Simulation summary

crystal  symmetry  case  theory  remark  surface energy γ [J/m^2]
(1 0 0) TiVW surface  P4/nmm  film 7.7 angstroms in thickness  PBEsol  -  2.7
(11-20) BaGaSnH surface  P3m1  film 11.3 angstroms in thickness  r2SCAN+SOC  doubtful: it includes the strain energy of another functional's geometry  0.7
Rh5Zn4Si  P4/mmm  (101) surface, 8.7 Å film  r2SCAN+D3(BJ)  -  2.7
(1 1 0) Sc₅As₄S surface  I4/m  film 12.0 angstroms in thickness  r2SCAN  -  1.2
BaSr  P-3m1  (10-10) surface, 11.0 Å film  HSE06  doubtful: it includes the strain energy of another functional's geometry  0.3
(1 0 0) strontium lanthanum gallate surface  I4mm  film 3.8 angstroms in thickness  r2SCAN+D3(BJ)-ATM  doubtful: it includes the strain energy of another functional's geometry  1.2
(0 0 1) ZrNiSi surface  P4/nmm  film 19.0 angstroms in thickness  PET-OMat-S (machine-learned potential)  -  1.5
TiNb2Mo3  P4/mmm  (110) surface, 9.0 Å film  HSE03  doubtful: it includes the strain energy of another functional's geometry  2.6
(0 1 0) Ga₂AlAsTe₃ surface  Cm  film 10.2 angstroms in thickness  r2SCAN  -  0.4
(0 0 1) NiCuAl surface  Cmcm  film 9.5 angstroms in thickness  WC  doubtful: it includes the strain energy of another functional's geometry  2.0
(0001) magnesium boron nitride surface  P6₃/m  film 8.9 angstroms in thickness  r2SCAN  -  0.8
(11-20) V₄ZnC₂S surface  P-6m2  film 7.5 angstroms in thickness  PET-MAD-S 1.6 (machine-learned potential)  -  2.2
(1 1 0) Ra₂LuMoO₆ surface  Fm-3m  film 8.9 angstroms in thickness  r2SCAN+D3(BJ)  -  1.5
(1 0 1) LaRhAsF surface  P4/nmm  film 3.6 angstroms in thickness  HSE12s  doubtful: it includes the strain energy of another functional's geometry  0.9
(11-20) Mo₄GaGeC₂ surface  P-6m2  film 6.2 angstroms in thickness  HISS  doubtful: it includes the strain energy of another functional's geometry  2.4
(11-20) Sc₂O surface  P-3m1  film 4.8 angstroms in thickness  PBEsol  -  1.4
(1 0 0) ordered InP₀.₅Sb₀.₅ surface  Ima2  film 10.9 angstroms in thickness  PET-MAD-S 1.6 (machine-learned potential)  -  0.5
Sc2ZrPd  P4/mmm  (110) surface, 7.0 Å film  PBEsol  -  1.4
ZnAlNO  Pca21  (100) surface, 13.7 Å film  LDA  doubtful: it includes the strain energy of another functional's geometry  1.7
Zr2TiNi  P4mm  (110) surface, 8.7 Å film  AM05  -  1.9
(1 0 0) CaCoMnGe₂ surface  I-4m2  film 5.9 angstroms in thickness  LDA  doubtful: it includes the strain energy of another functional's geometry  1.8
(1 0 0) V₂Sn surface  I4/mmm  film 4.8 angstroms in thickness  r2SCAN  -  2.1
Hf5CN4  C2/m  (100) surface, 4.6 Å film  r2SCAN  -  2.8
(0 0 1) Ra₂AuO₃ surface  Immm  film 6.7 angstroms in thickness  PBEsol  -  0.5